{"compound": "hexagonal cobalt metal", "space_group": "P6_3/mmc, no. 194", "system": "self-supporting film (orientation (11-20), thickness 1.1 nm), at 300 K, for charge transport in the [1-100] direction in a slab of 9 atomic planes", "method": "RPBE on rescaled PBEsol geometries", "remark": "not checked against measurements; a lower magnetic state may have been missed", "ballistic conductance per width (Fermi level shifted by -0.2 eV) [G₀/nm]": 11.8, "ballistic conductance per width (Fermi level shifted by -0.1 eV) [G₀/nm]": 11.4, "ballistic conductance per width (Fermi level shifted by +0.1 eV) [G₀/nm]": 11.3, "ballistic conductance per width (Fermi level shifted by +0.2 eV) [G₀/nm]": 11.7}
{"compound": "pyridine adsorbed on diamond(111), with one H on each top C atom", "system": "not dissociated, surface concentration 1.14E14 cm-2", "method": "r2SCAN+rVV10", "remark": "not checked against measurements", "adsorption energy (negative if bound) [eV]": -0.42}
{"compound": "MoSi2", "space_group": "I4/mmm", "system": "B trapped at a vacancy of Mo, B next to 4 Si and 3 Mo, including the vacancy's formation, B taken from B2H6 with release of H2, removed Mo referred to the pure element", "method": "r2SCAN+rVV10 on rescaled r2SCAN geometries", "remark": "not checked against measurements; vacancy energies converge slowly with the cell's size in this crystal", "solution energy (without zero-point energy) [eV]": 5.55, "solution energy (with zero-point energy from r2SCAN) [eV]": 5.23}
{"compound": "unsupported (100) nanosheet comprising 6 cationic layers of orthorhombic Pca21-ZrO2", "system": "polar axis along c, each face with 1 × (2 N substituted for 3 O) per 26 Å² surface cell", "method": "one-shot HSE06 on r2SCAN+rVV10 orbitals and geometries", "remark": "this method missed its lab check; the k-mesh can miss a band edge", "ionisation energy (from the bulk band edge, mean of both faces) [eV]": 8.75}
{"compound": "surface dissociation step CH3C(O)CC(CH3)O* + * → CH3CCC(CH3)O* + O* on Co/Si-terminated CoSi2(110)", "method": "rev-vdW-DF2", "remark": "not checked against measurements; the surface itself rearranges", "reaction energy (each species adsorbed separately) [eV]": -0.99}
{"compound": "O*-assisted conversion of Pt(acac)2* to Pt(CH3C(O)CHC(CH2)O)(acac)* + OH* on Pt(111)", "system": "acac: acetylacetonate", "method": "harmonic transition-state theory on optB88-vdW//rev-vdW-DF2", "remark": "the same calculation in rev-vdW-DF2 missed its lab check on barriers; the barrier may be too low, as DFT didn't follow the whole path", "log10 of the forward rate constant in s⁻¹ (200 °C, per site at unit coverages)": 4.0, "log10 of the forward rate constant in s⁻¹ (300 °C, per site at unit coverages)": 5.5, "log10 of the forward rate constant in s⁻¹ (400 °C, per site at unit coverages)": 6.5, "log10 of the backward rate constant in s⁻¹ (300 °C, per site at unit coverages)": 4.7}
{"compound": "Cp2MoH2(ads) → CpMoH2(ads) + Cp(ads) on Mo(321) with 10.8 H/nm² preadsorbed", "system": "slab area 1.67 × 10⁻¹⁴ cm² per cell", "method": "RPBE//rev-vdW-DF2", "remark": "an adsorbate's ring lies on the surface, and has nearly left its metal; the top lies below the separated reactants or products", "activation barrier from the adsorbed reactant [eV]": -0.01}
{"compound": "CH2N* → CH2* + N* on the Al-terminated Ni2Al3(10-11) surface", "method": "optB88-vdW//rev-vdW-DF2", "remark": "not checked against measurements", "reaction energy (each species adsorbed separately) [eV]": -1.28}
{"compound": "BaF2 surface with (111) orientation", "system": "reaction Ba(CO)2* + 2 F* → Ba vacancy + BaF2(CO)2(g) at a top Ba atom (originally bonded to 7 F), periodic surface cell, 1.48 nm² in area", "method": "ωB97M-V//r2SCAN+rVV10", "remark": "not checked against measurements; a state may be metastable", "desorption energy of the etch product [eV]": 6.09}
{"compound": "reaction of NbH3F2 with H2 to form NbH4F and HF in the gas phase", "method": "collision-limit rate theory on PBE0-D3(BJ)//ωB97X-D3(BJ)", "remark": "the same calculation in ωB97M-V missed its lab check on rates; no saddle was found, and the real rate may be far lower", "log10 of an upper bound on the rate constant in cm³ molecule⁻¹ s⁻¹ (100 °C, high-pressure limit)": -37.6, "log10 of an upper bound on the rate constant in cm³ molecule⁻¹ s⁻¹ (200 °C, high-pressure limit)": -31.2, "log10 of an upper bound on the rate constant in cm³ molecule⁻¹ s⁻¹ (300 °C, high-pressure limit)": -27.0, "log10 of an upper bound on the rate constant in cm³ molecule⁻¹ s⁻¹ (400 °C, high-pressure limit)": -24.1}
{"compound": "a-InGaZnO (In:Ga:Zn = 2:1:2)", "system": "In atom (neighbours O at 2.04, 2.07, 2.12, 2.28 and 2.45 Å; nearest metal In at 3.19 Å; 2.77 Å from the defect) at interstitial H (charge +1; as a hydroxyl; nearest metals Zn at 2.5 Å, Zn at 2.6 Å, In at 2.8 Å, In at 2.8 Å and In at 3.2 Å)", "method": "HSE06 ΔSCF on r2SCAN geometries", "remark": "not checked against measurements; a learned potential made the glass; includes a lasting rearrangement of the glass; without the cell's charged background, about 0.2 eV higher per unit of positive charge", "core-level In 3d binding-energy shift (relative to its element's mean in the defect-free film) [eV]": 0.69}
{"compound": "adatom-reconstructed clean Si(111)-2×2", "system": "reaction P(SiH3)3(g) → P(SiH3)2* + SiH3* (dissociative adsorption; P(SiH3)2 goes to the Si adatom and SiH3 to the Si rest atom) at an adatom and the nearest rest atom (bare Si and bare Si), slab model with a 1.54 nm² lateral cell", "method": "RPBE//r2SCAN+rVV10", "remark": "r2SCAN+rVV10 missed its lab check on barriers; a spin crossing wasn't calculated; the surface has already gained unpaired spins", "activation barrier (from the adsorbed state) [eV]": -0.27, "overall barrier (largest rise from any state to a later one) [eV]": 0.26}
{"compound": "Al on the Si site at the (101) twin boundary in C54 TiSi2", "system": "0.80 nm² of boundary area per solute atom, cell axes in order of increasing length a, b, c", "method": "RPBE", "remark": "not checked against measurements", "segregation energy from a substitutional site in bulk TiSi2 (negative if bound) (most stable site) [eV]": -0.24}
{"compound": "tetragonal titanium trialuminide", "space_group": "I4/mmm, no. 139", "system": "V_Al–Ar complex, most stable Al vacancy site, Ar with 4 Ti and 8 Al neighbors", "method": "DFT (r2SCAN)", "vibrational energy ħω of Ar in the fixed host (lowest of three modes) [meV]": 19, "vibrational energy ħω of Ar in the fixed host (middle of three modes) [meV]": 19, "vibrational energy ħω of Ar in the fixed host (highest of three modes) [meV]": 28}
{"compound": "transfer of one chlorine atom from AlCl3* to the surface, leaving AlCl2*, on Al/Rh-terminated RhAl(110) with Rh preadsorbed at an areal density of 15.8 nm⁻²", "system": "slab area 1.01 × 10⁻¹⁴ cm² per cell", "method": "r2SCAN+rVV10//rev-vdW-DF2", "remark": "the same calculation in rev-vdW-DF2 missed its lab check on clean surfaces' barriers; the clean surface's value is doubtful", "energy of the transition state less that on the clean surface, both relative to the gas [eV]": -0.54}
{"compound": "Si–Br bond scission via acid hydrolysis with H3O⁺(aq) in the post-halogen-etch silicon model cluster Si(SiH3)3–Br", "system": "microsolvated by 6 extra waters, 1 mol/L etchant, associative route", "method": "ωB97M-V/SMD//B3LYP-D4", "remark": "this method missed its lab check; probably too high, as the hydronium must stay beside the bond", "electronic energy of the reactant complex relative to the separated reactants [kJ/mol]": -29.8, "electronic energy of the first transition state relative to the separated reactants (Si-O forms and 2 H transfers) [kJ/mol]": -15.0, "electronic energy of the intermediate relative to the separated reactants (adduct) [kJ/mol]": -43.8, "electronic energy of the second transition state relative to the separated reactants (Si-Br breaks and H transfer) [kJ/mol]": -28.0, "electronic energy of the product complex relative to the separated reactants [kJ/mol]": -45.5}
{"compound": "rutile SnO2", "space_group": "P42/mnm", "system": "P on O's site, charge +3, P relaxed off the site, like an interstitial beside a vacancy", "method": "HSE06 (partly with r2SCAN force constants) + T-matrix", "remark": "not checked against measurements; the defect's scattering is probably a little low; a charged defect's resonance can depend on the cell's size", "lowest resonant phonon-scattering frequency (sharp or broad, from the scattering phase shifts) [THz]": 2.2}
{"compound": "wurtzite gallium mononitride", "system": "F atom occupying a N lattice site neighboring an In atom occupying a Ga lattice site, charge +1, spin 1/2, about Cs symmetry, nucleus: F with 3 Ga at 2.06 to 2.10 Å, part of the defect, 2.56 Å from the atom with the most spin", "method": "hybrid DFT (HSE06)", "remark": "this charge is never the stable one; in a test radical the isotropic part was over 25% off the all-electron value", "isotropic ¹⁹F hyperfine coupling a [MHz]": 1586, "axial ¹⁹F hyperfine coupling b (A∥ = a + 2b) [MHz]": 110}
{"compound": "cubic potassium metatantalate", "space_group": "Pm-3m, no. 221", "system": "cubic perovskite, (001)[110] shear, remaining stress components relaxed", "method": "DFT (r2SCAN)", "remark": "not checked against measurements; approximate; only a few wavevectors were tested", "true stress at the first instability (by a soft phonon) [GPa]": 4.11, "engineering shear strain at the first instability [%]": 3.8}
{"compound": "amorphous In-Ga-Zn oxide (In:Ga:Zn = 1:3:6)", "system": "Ga atom (bonded to 4 O; 2.74 Å from the defect) at interstitial H (charge -1; as a hydroxyl; nearest metals Zn at 2.3 Å, Zn at 2.5 Å, Ga at 2.6 Å, Ga at 2.6 Å and Zn at 2.7 Å)", "method": "HSE06 on r2SCAN geometries", "remark": "such values missed their lab check; a learned potential made the glass; it may ionize in a larger cell; metals trap two of the electrons, and in HSE06 such forms are almost never as stable as charge +1; the sign means little, as η is near 1", "quadrupole coupling C_Q of ⁷¹Ga [MHz]": -9.0}
{"compound": "amorphous In-Ga-Zn oxide (In:Ga:Zn = 1:2:1)", "system": "O atom (bonded to 1 In and 2 Ga; to 2 In and 2 Ga without the defect; 3.30 Å from the defect) at an O vacancy (charge 0; the missing O was bonded to 1 In and 2 Ga; nearest metals Ga at 1.4 Å, Ga at 1.5 Å, In at 3.3 Å, In at 3.4 Å and Ga at 3.5 Å)", "method": "DFT (r2SCAN)", "remark": "such values missed their lab check; a learned potential made the glass; includes a lasting rearrangement of the glass", "quadrupole coupling C_Q of ¹⁷O [MHz]": 5.04, "field-gradient asymmetry η": 0.79}
{"compound": "aqueous WO2(OH)-OWO2OH + HF2⁻ reaction (W–O cleavage, WO3 cluster model)", "system": "+1 explicit H₂O, etchant 1 mol/L, metal coordinates the incoming group first", "method": "r2SCAN-D4/SMD//B3LYP-D4", "remark": "this method missed its lab check; includes the metal's uptake of water; the metal may hold too few waters; with so few waters the separated reactants lie too high, so the etchant seems too reactive; forms with a further bridge, which can be much lower, were left out", "Gibbs energy of the reactant complex relative to the separated reactants (25 °C) [kJ/mol]": -28.8, "Gibbs energy of the first intermediate relative to the separated reactants (with the bond whole and a new group other than water on the metal, 25 °C) [kJ/mol]": -69.4, "Gibbs energy of the second transition state relative to the separated reactants (W-F forms and H transfer, 25 °C) [kJ/mol]": -42.8, "Gibbs energy of the second intermediate relative to the separated reactants (with the bond whole and a new group other than water on the metal, 25 °C) [kJ/mol]": -89.3, "Gibbs energy of the third transition state relative to the separated reactants (W-O breaks, 25 °C) [kJ/mol]": -57.0, "Gibbs energy of the product complex relative to the separated reactants (25 °C) [kJ/mol]": -73.2}
{"compound": "hexagonal titanium carbosilicide", "space_group": "P6_3/mmc, no. 194", "system": "interstitial Mn atom", "method": "PBEsol on r2SCAN geometries", "magnetic moment of Mn [μB]": 0}
{"compound": "gaseous SiH2(OtBu)", "system": "name: (tert-butoxo)dihydridosilicon", "method": "binary-encounter-Bethe (BEB) theory on G0W0 levels//ωB97X-D3(BJ)", "remark": "this method missed its lab check", "peak total electron-impact ionization cross section [Å²]": 17.3}
{"compound": "Si(OH)3-SiH2SiH3 (Si cluster model), second transition state of Si-Si bond cleavage by HF in aqueous solution", "system": "3 further explicit waters, etchant at 1 mol/L, associative path; at this point: Si-Si breaks", "method": "ωB97M-V/SMD//B3LYP-D4", "Si-Si Wiberg bond order (bond to the leaving group)": 0.19, "intrinsic atomic orbital charge on the central Si [e]": 1.94, "intrinsic atomic orbital charge on the leaving Si [e]": -0.36}
{"compound": "crystalline CrF3", "space_group": "R-3c", "system": "etch reaction CrF3(s) + 2 Hacac(g) → CrF(acac)2(g) + 2 HF(g)", "method": "HSE06-D3(BJ)//r2SCAN+rVV10", "remark": "only r2SCAN+rVV10 has a lab check's verdict", "overall reaction energy per atom removed [eV]": 1.87}
{"compound": "amorphous SiO2 bearing free OH, reconstructed and then loaded with 0.7 HF per square nanometre", "system": "recoil ejection of F from the surface, fluorine at the very top of the slab, attached through 1 F–Si bond, recoiling perpendicularly outward, 0 K, 1.45 nm² cell", "method": "HSE06 on r2SCAN geometries", "remark": "not checked against measurements; a learned potential made the glass", "frozen-atom removal energy (to take neutral F far away with every atom frozen) [eV]": 6.95}
{"compound": "hydrolytic splitting of the Ge–Ge bond of the Ge model cluster Ge(GeH3)3-GeH3 in water with the help of H3PO4", "system": "3 extra explicit H2O, [etchant] = 1 M, direct route, no adduct", "method": "ωB97M-V/C-PCM//B3LYP-D4", "remark": "this method missed its lab check; in ωB97M-V/SMD it lies below a neighboring minimum, so is no barrier from that side", "Gibbs energy of the second transition state relative to the separated reactants (H transfer, 25 °C) [kJ/mol]": 181.8}
{"compound": "model 3 of an N-containing O vacancy near the interface of SiO2 on Si(001)", "system": "z = 0.3 Å into Si, with z = 0 at interface 1", "method": "HISS", "remark": "one site in one model; a metastable level in HSE06; the same calculation in HSE06 missed its lab check", "transition level above valence band of Si (0/-1) [eV]": 0.52}
{"compound": "interstitial O near the interface of HfO2/SiO2 on Si(110)", "system": "0.0 Å into the amorphous SiO2 from interface 1, the upper (110) face of Si against SiO2, bonded to 2 Si at charge +2, bonded to 2 Si at charge 0, Fermi level at the VBM of Si, against O2 molecules", "method": "hybrid DFT (HSE06)", "remark": "one site in one model; its rebonding leaves an atom further out short of a bond; a charge may be bound only by the small cell; not checked against measurements", "formation energy (charge +2) [eV]": -2.73}
{"compound": "amorphous In-Ga-Zn oxide (In:Ga:Zn = 1:4:1)", "system": "O atom (bonded to 2 Ga; 2.61 Å from the defect) at an O vacancy holding one H (charge +1; as H on metal; the missing O was bonded to 2 Ga and 1 Zn; nearest metals Ga at 1.7 Å, Ga at 2.2 Å, Zn at 2.7 Å, Ga at 2.9 Å and Ga at 3.5 Å)", "method": "DFT (r2SCAN)", "remark": "not checked against measurements; a learned potential made the glass; without the cell's charged background, about 0.2 eV higher per unit of positive charge; with the core hole its sign may differ", "initial-state O 1s binding-energy shift (relative to its element's mean in the defect-free film) [eV]": -0.12, "initial-state O 1s binding-energy shift (relative to the same atom without the defect) [eV]": 0.21}
{"compound": "the reaction SiH2Cl2* → SiH2Cl* + Cl* on Si-terminated NbSi2(10-12) precovered with 16.9 Nb per nm²", "system": "1.53 nm² cell", "method": "harmonic transition-state theory on r2SCAN+rVV10//rev-vdW-DF2", "remark": "the same calculation in rev-vdW-DF2 missed its lab check on clean surfaces' barriers; the layer has a lower arrangement that the search missed; the surface itself rearranges; the layer is metastable; further bonds break past the saddle", "log10 of the reaction probability per collision from the gas (300 °C)": 0.0}